First-principles data

With DFT (r2SCAN), we obtain for interstitial hydrogen in low-density amorphous InGaZnO₄ (5.53 g/cm³) (number of atoms: 168, sample index: 8, Fermi level: CBM, reference: ½H₂) (remark: a learned potential made the glass; not checked against measurements; includes a lasting rearrangement of the glass) a formation energy at the most stable site (charge -1, as a hydroxyl beside two trapped electrons) of -0.06 eV.